When CH3CH2OH* dissociation to CH3CHOH* and H* on the PhEt-covered Mo(110) surface (1.7 PhEt/nm²) (1.75 nm² cell, PhEt: ethylbenzene) is calculated with rev-vdW-DF2 (remark: this method missed its lab check on clean surfaces' barriers; the search may have missed a lower arrangement of the layer; any barrier to entering the layer is left out), the transition-state energy relative to the gas-phase reactant is -0.06 eV.